Computed values

With ωB97M-V/SMD//B3LYP-D4 with no outer waters, we obtain for the reduction [PtCl2(OH)4]²⁻ + 2 H⁺ + 2 e⁻ = [PtCl2(OH)2]²⁻ + 2 H2O in aqueous solution (remark: this method missed its lab check; the method's mean absolute error on like measurements is 0.49 V) a standard electrode potential vs SHE of 1.07 V.
With r²SCAN-D4/SMD//B3LYP-D4 with no outer waters, we obtain for the half-cell reaction [AsO2(C2O4)(OH)]²⁻(aq) + 2 H⁺(aq) + 2 e⁻ ⇌ [AsO(C2O4)(OH)]²⁻(aq) + H2O in water (ligand, in any protonation state: oxalate) (remark: the same calculation in ωB97M-V/SMD missed its lab check; the method's mean absolute error on like measurements is 0.26 V) a standard electrode potential vs SHE of 0.37 V.
Calculations on the aqueous half-reaction [TiF3(OH)2]⁻ + e⁻ ⇌ [TiF3(OH)2]²⁻ with ωB97M-V/C-PCM//B3LYP-D4 with no outer waters and a literature proton hydration energy (remark: the same calculation in ωB97M-V/SMD missed its lab check) yield a standard electrode potential vs SHE of -1.36 V.